{"formula": "Ca2TiPt3Si4", "sg": "P-4m2", "case": "neutral Si vacancy (site 1 of 3), 40-atom cell, from the pure elements", "xc": "DFT-LDA", "remark": "doubtful: it includes the strain energy of another functional's geometry", "E_form [eV]": 1.81}
{"formula": "2H-SiC", "sg": "P63mc", "case": "Sn substituting for Si, 1 in 24", "xc": "GFN1-xTB (tight binding)", "calculated maximum bandgap in the neighbourhood of the Fermi energy [eV]": 2.711, "calculated occupied-unoccupied gap [eV]": 2.711, "experimental value": "undoped SiC (2H, P63mc): band gap = 3.2 eV"}
{"formula": "Ag₂Cu₅(112̄0) slab", "sg": "R3̄m, no. 166", "case": "5.3 Å thick", "xc": "GGA-PBEsol", "work function Φ [eV]": 4.43}
{"formula": "CdAt₂", "sg": "R3̄m, no. 166", "case": "two-dimensional (2D) nanosheet, 2 monolayers", "xc": "HSE06+D3", "mean nearest-neighbor separation [angstrom]": 3.087, "thickness t measured between outermost atomic centres [angstrom]": 10.82, "mean interlayer distance [angstrom]": 7.249}
{"formula": "PuCoAl", "sg": "P-62m", "case": "Sc substituting for Pu, 1 in 9", "xc": "GGA-PBEsol", "remark": "doubtful", "a [angstrom]": 6.558, "cell parameter along the c axis [angstrom]": 3.908, "average of the 15 shortest interatomic distances from the doping site [angstrom]": 3.054, "change in average atomic volume [%]": -1.080}
{"formula": "ordered CdS₀.₆Se₀.₄", "sg": "Cm, no. 8", "case": "Te replacing S (site 1 of 2), 1 in every 9 substituted", "xc": "r²SCAN+rVV10", "calculated maximum bandgap in the neighbourhood of the Fermi energy [eV]": 1.141, "calculated occupied-unoccupied gap [eV]": 1.141}
{"formula": "dicalcium stannate", "sg": "Pbam, no. 55", "case": "Te replacing Ca, 1 in every 8 substituted", "xc": "r²SCAN+rVV10", "substitution energy E_sub [eV]": 6.89}
{"formula": "ordered Cs₀.₅K₀.₂₅Rb₀.₂₅Mg₀.₅Cd₀.₅Sb", "sg": "Fmm2, no. 42", "xc": "MACE-MPA-0 (machine-learned potential)", "bulk elastic modulus [GPa]": 19}